According to r²SCAN+rVV10, TaMoSe2Te2 [P3m1] (under biaxial strain of -0.8% in the (0001) plane) has an out-of-plane strain ε⊥ for the (0001) orientation of 0.287 %. At the r²SCAN level, CdAl4As4S [R3m] (under biaxial strain of +0.75% in the (0001) plane) shows an out-of-plane strain ε⊥ for the (0001) orientation of -0.399 %. At the r²SCAN level, ordered AlP0.5Sb0.5 [P3m1] (under biaxial strain of +1% in the (0001) plane) shows an out-of-plane strain ε⊥ for the (0001) orientation of -0.419 %. At the HSE06 level, ordered In0.5Ga0.5P0.5As0.5 [R3m] (under biaxial strain of -4.5% in the (0001) plane) shows an out-of-plane strain ε⊥ for the (0001) orientation of 2.387 %.